DFT results

At the r2SCAN meta-GGA level, rhombohedral Zr₂Ru₃Sb₂ (R3m, No. 160) shows an electron effective mass m* of 2.80 m0.

At the r2SCAN+U level, CoU2O6 (P321) shows an electron effective mass m* of 22.00 m0.